Calculated properties

| compound | case | theory | remark | ΔE$_{removal}$ at the most favorable site found, with any ligands drawn from the surface [eV] |
|---|---|---|---|---|
| originally adsorbate-free Si(100) with buckled dimer rows in p(2×2) order, with 5.1 HCl nm⁻² added by adsorption | removal of one surface atom as SiCl4(g), 1.18 nm² surface cell | RPBE//r²SCAN+rVV10 | not checked against measurements; a rebuilt layer, which a real surface needn't reach; an upper bound | 2.54 |
| rearranged F-containing amorphous SiO$_{2}$ after adsorption of 5.5 HF/nm² | removal of one surface atom as H2O(g), 1.45 nm² surface cell | rev-vdW-DF2//r²SCAN+rVV10 | not checked against measurements; a rebuilt layer, which a real surface needn't reach; an upper bound; one patch of a glass that a learned potential made | 0.63 |
| F-covered Cu(110) at a coverage of 22.3 F atoms/nm², starting from the clean surface | removal of one surface atom as Cu(g), 0.72 nm² surface cell | rev-vdW-DF2//r²SCAN+rVV10 | not checked against measurements; a rebuilt layer, which a real surface needn't reach; an upper bound | 3.64 |
| initially bare Si0.5Ge0.5(100), with buckled dimers (p(2×2)), after adsorbing 16.3 F per nm² | removal of one surface atom as SiF3(g), 1.23 nm² surface cell | HSE06//r²SCAN+rVV10 | not checked against measurements; a rebuilt layer, which a real surface needn't reach; an upper bound; one random arrangement of the alloy | 2.58 |
| initially bare Al(100), after adsorbing 12.6 H per nm² | removal of one surface atom as AlH3(g), 1.27 nm² cell | rev-vdW-DF2//r²SCAN+rVV10 | not checked against measurements; an upper bound | 1.62 |
| initially unpassivated, dimerized germanium (100) in the buckled p(2×2) structure, after adsorbing 15.6 fluorine atoms per nm² | removal of one surface atom as GeF2(g), 1.28 nm² surface cell | r²SCAN+rVV10 | not checked against measurements; a rebuilt layer, which a real surface needn't reach; an upper bound | 1.79 |